formula & symmetry & method & result \\
\hline
Ni3Mo2N4 & #166 & r2SCAN & formation energy from the elements -0.2 eV per atom \\
Li2Cr2B4O9(OH)3 & #7 & r2SCAN+U & maximum magnetic moment on an individual atom 2.39 μB; saturation magnetisation μ_0M_s 0.00 T; energy advantage of parallel spin alignment over the best alternative arrangement -15 meV per magnetic atom \\
Ag2GaBO4 & #132 & r2SCAN & computed minimum vertical gap between the valence and conduction bands 1.56 eV \\
ZnAlMoS4 & Imm2 & r2SCAN & maximum magnetic moment on an individual atom 1.39 μB; saturation magnetisation μ_0M_s 0.00 T; energy advantage of parallel spin alignment over the best alternative arrangement -233 meV per magnetic atom \\
Mg2Fe2Tc2O9 & #165 & r2SCAN & net magnetization 0.0 μB per atom \\
Be(PF6)F & #148 & r2SCAN+rVV10 & volumetric mass density 2.48 g/cm^3; E_compound − E_competing phases 61 meV per atom; atomisation energy per atom 4.51 eV per atom \\
GdCo(21-30) & #194 & r2SCAN & surface energy per unit area 1.3 J/m2 \\
Y2RuO7 & P-1 & r2SCAN+rVV10 & mean atomic volume 14 Å^3/atom \\
MgHfMn2 & #1 & r2SCAN & mean atomic volume 18 Å^3/atom \\
ZrTaNb4Mn9Sn5 & #82 & r2SCAN & volumetric mass density 8.44 g/cm^3; E_compound − E_competing phases 97 meV per atom; atomisation energy per atom 4.32 eV per atom; electronic density of states at the Fermi level N(E_F) 0.53 per eV per atom \\
In2Ge2Te5 & #1 & r2SCAN+rVV10 & net magnetization 0.0 μB per atom \\
Mn2CoGa & #123 & r2SCAN & volumetric mass density 7.62 g/cm^3; E_compound − E_competing phases 22 meV per atom; atomisation energy per atom 3.76 eV per atom; electronic density of states at the Fermi level N(E_F) 0.41 per eV per atom \\
HfMn3Co8Si4(221) & #221 & r2SCAN & surface energy per unit area 2.6 J/m2 \\
Co3Zn3Ge4 & #229 & r2SCAN & volumetric mass density 7.67 g/cm^3; atomisation energy per atom 3.34 eV per atom; electronic density of states at the Fermi level N(E_F) 0.279 per eV per atom \\
BaFe2TiO6 & #166 & r2SCAN+U & maximum magnetic moment on an individual atom 3.77 μB; saturation magnetisation μ_0M_s 0.00 T; energy advantage of parallel spin alignment over the best alternative arrangement -79 meV per magnetic atom \\
Lu2ZnO4 & Pmn21 & r2SCAN & net magnetization 0.0 μB per atom \\